DFT results

Within LDA, the (010) surface of CoFe (Cmmm) (6.0 Å film) is found to have a density of states within about 0.2 eV of the Fermi energy of 0.988 states/eV per atom, a spin polarization near EF of -58.24 % and a maximum atom-resolved spin moment of 2.649 Bohr magnetons. Within PBE, the (1 1 1) face of CaF2-type cobalt disilicide (15.3 Å thick film) (remark: doubtful: it includes the strain energy of another functional's geometry) is found to have an E_surf of 1.48 J m⁻². Within PBEsol+U, the (0 0 1) face of TiGe₂O₆ (No. 5) (17.3 Å thick film) (remark: doubtful: it includes the strain energy of another functional's geometry) is found to have an E_surf of 0.58 J m⁻². The Br_Se defect in ordered Mg₀.₅Zn₀.₅S₀.₇₅Se₀.₂₅ (No. 156) (ε_biaxial = +1.6%, strain plane (0001) in the ordered-cell basis, doping level 1/4) was studied in PET-OMat-S (machine-learned potential), where its substitutional energy equals 0.81 eV. Sc2TaNbO8 (P2) was studied in PBE (remark: doubtful: it includes the strain energy of another functional's geometry), where its formation energy equals -3.13 eV/atom. The (0 0 1) face of Ni₃Sn₂Bi₂ (No. 12) (10.5 Å thick film) was studied in PBEsol, where its E_surf equals 0.63 J m⁻². Ti substituting for V in AlB2-type VB2 (P6/mmm) (1 in 8) was studied in PBE, where its density of states within about 0.4 eV of the Fermi energy equals 0.404 states/eV per atom. Within PET-MAD-S 1.6 (machine-learned potential), the neutral Vac_S defect in Al₃S₄ (No. 227) (supercell size: 56 atoms, chemical potential limit: Al-rich) is found to have a defect formation energy of -0.93 eV. Within HSE06@PBE, the (112̄0) face of ordered AgCl₀.₅Br₀.₅ (No. 166) (7.9 Å thick film) is found to have a calculated bandgap energy of 2.40 eV. A neutral H interstitial in Co (Fm-3m) (27-atom cell, from the pure elements) was studied in PBEsol, where its defect formation energy equals -0.06 eV. In the lab, ZrO2 (phase not stated) shows an electron affinity of 2.4 eV. Within HSE06, the (1 0 0) face of t-zirconium(IV) oxide (5.4 Å thick film) is found to have an electron affinity χ of 1.80 eV. The (10-10) surface of wurtzite MgTe (P63mc) (7.9 Å film) was studied in r2SCAN (remark: doubtful: it includes the strain energy of another functional's geometry), where its E_surf equals 0.35 J m⁻². The neutral Ge_Sn defect in ordered Ge₀.₈₇₅Sn₀.₁₂₅ (No. 156) (+3% biaxial (0001) strain, 32-atom supercell, Sn-rich conditions) was studied in PET-MAD-S 1.6 (machine-learned potential), where its defect formation energy equals 0.00 eV. Within rev-vdW-DF2, Mn2P2As3BrCl2 (Cm) is found to have a crystallographic density Dx of 4.203 g/cm3, a mean nearest-neighbor separation of 2.436 Å, a lattice parameter a of 6.672 Å, a unit cell dimension b of 11.66 Å, a unit-cell edge length c of 5.558 Å and a conventional-cell β of 90.11 °. Within LDA (VWN), the (11-20) surface of hexagonal Ag2O (P-3m1) (7.7 Å film) (remark: doubtful: it includes the strain energy of another functional's geometry) is found to have an E_surf of 1.28 J m⁻². Within PBE, hafnium monophosphide (HfP) (No. 225) is found to have a cell volume per atom of 18.0 Å3/atom. As measured, InN (P63mc) has a formation enthalpy of -0.104 eV/atom (298 K). Within PBE, InN (F-43m) (remark: doubtful: it includes the strain energy of another functional's geometry) is found to have a formation energy of 0.01 eV/atom. As measured, HgTe (F-43m) has an ionisation energy of 5.5 eV (photoelectric threshold). The (101̄0) face of wurtzite mercury(II) telluride (4.0 Å thick film) was studied in HSE06, where its ionization potential (IP) equals 5.41 eV. Within PBEsol, ordered YPtSn₀.₇₅Ge₀.₂₅ (No. 215) (remark: doubtful: the cell and its end members may not have kept one structure) is found to have a mixing enthalpy with respect to F4̄3m YPtSn and F4̄3m YPtGe of 8.981 meV/atom. AlB5N6 (P31m) was studied in PBEsol, where its formation energy equals -1.26 eV/atom. The neutral Vac_B defect (site 2 of 2) in ordered TiTa₀.₅Nb₀.₅B₄ (No. 47) (24-atom supercell, elemental reference states) was studied in PBEsol, where its defect formation energy equals 1.51 eV. Within RPBE, ZrNb₃ (No. 65) is found to have a density of states within about 0.2 eV of the Fermi energy of 1.584 states/eV per atom and a mean magnitude of the group velocity on the Fermi surface of 3.625 10⁵ m/s. The neutral Vac_C defect in Pu2C3-type dilanthanum tricarbide (40-atom supercell) was studied in PBE (remark: doubtful: the result may have an error that comes from the set-up or the analysis), where its mean outward displacement of first-shell atoms from the defect site equals -0.243 Å. Within PBEsol, the neutral Al_Ga defect in GaAl₂N₃ (No. 36) (48-atom supercell, elemental reference states) (remark: doubtful: the cell isn't fully relaxed) is found to have a defect formation energy of -1.78 eV.